DFT results

r2SCAN meta-GGA predicts that TbCu4Al8 [I4/mmm] has a resistivity times mean free path along worst axis of 18.3 ×10⁻¹⁶ Ω m².
r²SCAN+rVV10 gives LaSrSeS [R3m] a resistivity times mean free path along worst axis of 24.7 ×10⁻¹⁶ Ω m².
r2SCAN meta-GGA gives InPt4Sc2Si [Amm2] a resistivity times mean free path along worst axis of 57.1 ×10⁻¹⁶ Ω m².
r2SCAN meta-GGA gives Hf3GeN2 [P6_3/mmc] a resistivity times mean free path along worst axis of 16.4 ×10⁻¹⁶ Ω m².
r2SCAN meta-GGA predicts that IrLa2Ge3 [P6/mmm] has a resistivity times mean free path along worst axis of 27.1 ×10⁻¹⁶ Ω m².
r2SCAN meta-GGA gives Ba5MgZn4 [P4/mmm] a resistivity times mean free path along worst axis of 22.3 ×10⁻¹⁶ Ω m².
r2SCAN meta-GGA gives Ni13Gd3B2 [P6/mmm] a resistivity times mean free path along worst axis of 20.3 ×10⁻¹⁶ Ω m² and a spin polarisation of current of -13 %.
r2SCAN meta-GGA predicts that Al2PtPd3Y2 [P3m1] has a resistivity times mean free path along worst axis of 19.0 ×10⁻¹⁶ Ω m².
r2SCAN meta-GGA gives Y2Mn2B2C [C2/m] a resistivity times mean free path along worst axis of 33.0 ×10⁻¹⁶ Ω m² and a spin polarisation of current of 44 %.
r2SCAN meta-GGA predicts that Au4TiMg [P4/mmm] has a resistivity times mean free path along worst axis of 19.3 ×10⁻¹⁶ Ω m².
r2SCAN meta-GGA gives Pd4Sb [Cmmm] a resistivity times mean free path along worst axis of 13.1 ×10⁻¹⁶ Ω m².
r2SCAN meta-GGA predicts that Zn2Co2B [P4/mbm] has a resistivity times mean free path along worst axis of 105 ×10⁻¹⁶ Ω m².
r2SCAN meta-GGA gives Ga2In2Mg3 [C2/m] a resistivity times mean free path along worst axis of 17.9 ×10⁻¹⁶ Ω m².
r2SCAN meta-GGA gives Mn2PdTe4 [C2/m] a resistivity times mean free path along worst axis of 45.6 ×10⁻¹⁶ Ω m².
r2SCAN meta-GGA predicts that Ag6ZnGa5 [C2/m] has a resistivity times mean free path along worst axis of 12.2 ×10⁻¹⁶ Ω m².
r2SCAN meta-GGA gives Rh3Ni3Hf2 [Pmmm] a resistivity times mean free path along worst axis of 21.7 ×10⁻¹⁶ Ω m² and a spin polarisation of current of -13 %.